* Ni-site Al in the Σ5 (210)/[001] symmetric tilt GB of NiAl with the CsCl structure, GB solute coverage = 1.36 atoms nm⁻²: DFT-PBEsol (remark: not checked against measurements) segregation energy from the same sort of site in bulk NiAl (negative if bound) (most stable site) -1.07 eV